DFT results

With GAM, we obtain for Va_Al^{0} (5-fold site) in hexagonal aluminum oxide (P63/mmc, #194) (Al-rich limit, 40-atom supercell) a defect formation energy of 9.9 eV.
With HISS, we obtain for Va_In^{0} (site 7 of 7) in monoclinic In7P2Sb5 (Cm, #8) (supercell of 42 atoms) (remark: doubtful: a hybrid seldom loses a moment, so this one has probably kept a false state from its start) a calculated electronic gap between occupied and empty levels of 0.000 eV, a total magnetization of the cell of 0.000 μB and a largest atomic spin magnetic moment of 0.589 μB.